DFT results

Crystal  System  Functional  Remark  Result
a-InGaZnO4 (cooling rate 3 K/ps)  Zn atom (bonded to 5 O; 2.48 Å from the defect) at interstitial H (charge +1; as a hydroxyl; nearest metals Zn at 2.5 Å, Zn at 2.6 Å, In at 2.7 Å, Zn at 2.9 Å and Zn at 3.0 Å)  r2SCAN  such values missed their lab check; a learned potential made the glass  C_Q (e²qQ/h) of ⁶⁷Zn -13.0 MHz; EFG tensor asymmetry 0.60
amorphous 3:1:2 indium-gallium-zinc oxide  Zn atom (bonded to 5 O at 2.04 to 2.22 Å), pristine, quenched model 6  HSE06 on r2SCAN geometries  such values missed their lab check; a learned potential made the glass  C_Q (e²qQ/h) of ⁶⁷Zn -6.9 MHz
amorphous 4:2:3 indium-gallium-zinc oxide  Zn atom (bonded to 4 O; 3.05 Å from the defect) at interstitial H (charge -1; as H on metal; nearest metals Zn at 1.7 Å, In at 2.0 Å, Ga at 2.5 Å, Zn at 3.0 Å and In at 3.1 Å)  r2SCAN  such values missed their lab check; a learned potential made the glass; usually not the lowest form at this charge; includes a lasting rearrangement of the glass  C_Q (e²qQ/h) of ⁶⁷Zn -21.2 MHz; EFG tensor asymmetry 0.31
amorphous 5:1:6 indium-gallium-zinc oxide  Zn atom (bonded to 4 O at 1.95 to 2.10 Å), pristine, quenched model 2  r2SCAN  such values missed their lab check; a learned potential made the glass  C_Q (e²qQ/h) of ⁶⁷Zn -21.5 MHz; EFG tensor asymmetry 0.25
non-crystalline In-Zn oxide of metal composition In:Zn = 1:3  Zn atom (bonded to 4 O; 3.27 Å from the defect) at interstitial H (charge -1; as a hydroxyl; nearest metals In at 2.3 Å, Zn at 2.4 Å, Zn at 2.6 Å, In at 2.7 Å and Zn at 2.7 Å)  LAK on r2SCAN geometries  such values missed their lab check; a learned potential made the glass; it may ionize in a larger cell; metals trap two of the electrons, and in HSE06 such forms are almost never as stable as charge +1  C_Q (e²qQ/h) of ⁶⁷Zn -14.6 MHz
amorphous 1:3:2 indium-gallium-zinc oxide  Zn atom (neighbours O at 1.94, 1.95 and 2.14 Å; H at 1.67 Å; nearest metal Ga at 3.02 Å; 1.67 Å from the defect) at an O vacancy holding one H (charge +1; as H on metal; the missing O was bonded to 1 In, 1 Ga and 2 Zn; nearest metals Ga at 1.8 Å, Zn at 1.9 Å, In at 2.4 Å, Zn at 2.6 Å and Ga at 3.6 Å)  HSE06 on r2SCAN geometries  such values missed their lab check; a learned potential made the glass  C_Q (e²qQ/h) of ⁶⁷Zn -18.8 MHz; EFG tensor asymmetry 0.86
non-crystalline Ga-Zn oxide of metal composition Ga:Zn = 1:5  Zn atom (bonded to 3 O; to 4 O without the defect; 2.53 Å from the defect) at an O vacancy (charge +2; the missing O was bonded to 1 Ga and 2 Zn; nearest metals Zn at 2.0 Å, Ga at 2.0 Å, Zn at 2.5 Å, Zn at 3.2 Å and Ga at 3.2 Å)  r2SCAN  such values missed their lab check; a learned potential made the glass  C_Q (e²qQ/h) of ⁶⁷Zn 54.9 MHz; EFG tensor asymmetry 0.06
amorphous 1:2:1 indium-gallium-zinc oxide  Zn atom (bonded to 5 O; 3.61 Å from the defect) at interstitial H (charge +1; as a hydroxyl; nearest metals Zn at 2.4 Å, Zn at 2.5 Å, Zn at 2.7 Å, Ga at 3.1 Å and Ga at 3.1 Å)  LAK on r2SCAN geometries  such values missed their lab check; a learned potential made the glass  C_Q (e²qQ/h) of ⁶⁷Zn 13.8 MHz
non-crystalline In-Zn oxide of metal composition In:Zn = 2:1  Zn atom (bonded to 4 O at 1.91 to 2.03 Å), pristine, quenched model 1  HSE06 on r2SCAN geometries  such values missed their lab check; a learned potential made the glass  C_Q (e²qQ/h) of ⁶⁷Zn -22.4 MHz
amorphous 2:2:1 indium-gallium-zinc oxide  Zn atom (bonded to 4 O at 1.92 to 2.06 Å), pristine, quenched model 2  r2SCAN  such values missed their lab check; a learned potential made the glass; the sign means little, as η is near 1  C_Q (e²qQ/h) of ⁶⁷Zn 26.3 MHz; EFG tensor asymmetry 0.96
amorphous 2:1:2 indium-gallium-zinc oxide  Zn atom (neighbours O at 1.89, 2.00, 2.01 and 2.13 Å; nearest metal Zn at 2.99 Å; 3.56 Å from the defect) at interstitial H (charge +1; as a hydroxyl; nearest metals Ga at 2.3 Å, Zn at 2.5 Å, In at 2.5 Å, Ga at 2.6 Å and Zn at 2.9 Å)  HSE06 on r2SCAN geometries  such values missed their lab check; a learned potential made the glass  C_Q (e²qQ/h) of ⁶⁷Zn 27.1 MHz; EFG tensor asymmetry 0.37
amorphous In-Ga-Zn oxide (In:Ga:Zn = 1:3:6)  Zn atom (bonded to 4 O at 1.90 to 2.04 Å) (the higher in coupling of 2 such), defect-free, quenched sample 1  r2SCAN  such values missed their lab check; a learned potential made the glass  C_Q (e²qQ/h) of ⁶⁷Zn 24.6 MHz; EFG tensor asymmetry 0.58
amorphous 2:1:3 indium-gallium-zinc oxide  Zn atom (with a share of the trapped electrons; neighbours O at 1.96, 2.01 and 2.07 Å; nearest metal In at 2.59 Å; 3.77 Å from the defect) at an O vacancy holding one H (charge -1; as H on metal; the missing O was bonded to 2 In and 2 Zn; nearest metals Zn at 1.9 Å, In at 1.9 Å, Zn at 2.3 Å, In at 2.6 Å and Zn at 3.7 Å)  r2SCAN  such values missed their lab check; a learned potential made the glass; it may ionize in a larger cell; metals trap two of the electrons, and in HSE06 such forms are almost never as stable as charge +1  C_Q (e²qQ/h) of ⁶⁷Zn 14.5 MHz; EFG tensor asymmetry 0.45
amorphous In-Ga-Zn oxide (In:Ga:Zn = 3:2:1)  Zn atom (bonded to 5 O; 3.65 Å from the defect) at an O vacancy holding one H (charge +1; as H on metal; the missing O was bonded to 3 In and 1 Ga; nearest metals Ga at 2.1 Å, In at 2.2 Å, In at 2.3 Å, In at 2.6 Å and Zn at 3.6 Å)  HSE06 on r2SCAN geometries  such values missed their lab check; a learned potential made the glass  C_Q (e²qQ/h) of ⁶⁷Zn 24.7 MHz
amorphous 2:1:1 indium-gallium-zinc oxide  Zn atom (bonded to 3 O; to 4 O without the defect; 3.18 Å from the defect) at an O vacancy (charge +2; the missing O was bonded to 2 In and 1 Ga; nearest metals In at 2.2 Å, Ga at 2.9 Å, Zn at 3.2 Å, In at 3.4 Å and Ga at 3.8 Å)  r2SCAN  such values missed their lab check; a learned potential made the glass  C_Q (e²qQ/h) of ⁶⁷Zn 50.0 MHz; EFG tensor asymmetry 0.07
amorphous 1:1:2 indium-gallium-zinc oxide  Zn atom (bonded to 4 O; 2.40 Å from the defect) at interstitial H (charge -1; as a hydroxyl; nearest metals Zn at 2.3 Å, Zn at 2.4 Å, In at 2.5 Å, Zn at 2.8 Å and Zn at 3.1 Å)  HSE06 on r2SCAN geometries  such values missed their lab check; a learned potential made the glass; metals trap two of the electrons, and in HSE06 such forms are almost never as stable as charge +1  C_Q (e²qQ/h) of ⁶⁷Zn -16.9 MHz
amorphous 3:1:1 indium-gallium-zinc oxide  Zn atom (bonded to 4 O; 3.96 Å from the defect) at interstitial H (charge -1; as H on metal; nearest metals Zn at 1.6 Å, Zn at 1.7 Å, In at 2.6 Å, In at 2.7 Å and In at 3.5 Å)  r2SCAN  such values missed their lab check; a learned potential made the glass; usually not the lowest form at this charge; includes a lasting rearrangement of the glass  C_Q (e²qQ/h) of ⁶⁷Zn 14.4 MHz; EFG tensor asymmetry 0.48
non-crystalline In-Zn oxide of metal composition In:Zn = 1:1  Zn atom (bonded to 4 O; 3.99 Å from the defect) at interstitial H (charge -1; as a hydroxyl; nearest metals Zn at 2.4 Å, Zn at 2.6 Å, Zn at 2.7 Å, Zn at 2.7 Å and Zn at 2.9 Å)  HSE06 on r2SCAN geometries  such values missed their lab check; a learned potential made the glass; it may ionize in a larger cell; metals trap two of the electrons, and in HSE06 such forms are almost never as stable as charge +1; includes a lasting rearrangement of the glass  C_Q (e²qQ/h) of ⁶⁷Zn 14.9 MHz
amorphous In-Ga-Zn oxide (In:Ga:Zn = 1:1:4)  Zn atom (bonded to 4 O at 1.94 to 2.09 Å) (the higher in coupling of 2 such), defect-free, quenched sample 3  r2SCAN  such values missed their lab check; a learned potential made the glass  C_Q (e²qQ/h) of ⁶⁷Zn 21.5 MHz; EFG tensor asymmetry 0.39
non-crystalline In-Zn oxide of metal composition In:Zn = 1:2  Zn atom (bonded to 4 O; 3.31 Å from the defect) at an O vacancy (charge 0; the missing O was bonded to 1 In and 3 Zn; nearest metals In at 1.9 Å, Zn at 2.0 Å, Zn at 2.5 Å, Zn at 2.6 Å and Zn at 3.3 Å)  LAK on r2SCAN geometries  such values missed their lab check; a learned potential made the glass; the structure isn't a minimum in HSE06; includes a lasting rearrangement of the glass  C_Q (e²qQ/h) of ⁶⁷Zn -16.6 MHz
amorphous 5:1:3 indium-gallium-zinc oxide  Zn atom (bonded to 4 O at 1.95 to 2.03 Å), pristine, quenched model 1  r2SCAN with semicore states  such values missed their lab check; a learned potential made the glass; the sign means little, as η is near 1  C_Q (e²qQ/h) of ⁶⁷Zn 15.0 MHz
amorphous In-Ga-Zn oxide (In:Ga:Zn = 2:3:1)  Zn atom (bonded to 5 O at 1.92 to 2.33 Å), defect-free, quenched sample 2  HSE06 on r2SCAN geometries  such values missed their lab check; a learned potential made the glass  C_Q (e²qQ/h) of ⁶⁷Zn 28.1 MHz